ScSe5 in Cmcm, sheet, 1 layer | DFT-LDA (remark: doubtful) | work function: 5.73 eV
(11-20) Be6NiZn surface in R-3m, 9.2 Å thick film | SG4 | work function: 4.99 eV
(110) BaSr2Zn surface in P4mm, 11.4 Å thick film | HSE06 hybrid DFT | work function: 2.58 eV
(100) AsPdRh surface in P4/nmm, 9.6 Å thick film | HISS | work function: 4.91 eV